According to transition-state theory on r2SCAN+rVV10, the reaction [C4H9O3P]H* + Ru(EtCp)(dmpd) → [C4H9O3P]Ru(EtCp)* + Hdmpd (Ru(EtCp)(dmpd) = (2,4-dimethylpentadienyl)(ethylcyclopentadienyl)ruthenium) at a full inhibitor layer of butylphosphonic acid (bound by BuPO3H2 + OH* → PC4H10O3* + H2O; 3.4 per nm²) on amorphous SiO2 with 4.1 OH/nm² (1.45 nm² cell, gas at 10 Pa) (remark: not checked against measurements; one patch of a glass that a learned potential made; the separated products may be too high; the slab has a lower form; with estimated vibrations) has an Ea for desorption of the gaseous product (Arrhenius, 250 °C) of 1.61 eV, a log10(ν_des / s⁻¹) of the gaseous product at 250 °C of 14.1 and a common logarithm of k_des in s⁻¹ for the volatile product at 250 °C of -1.4.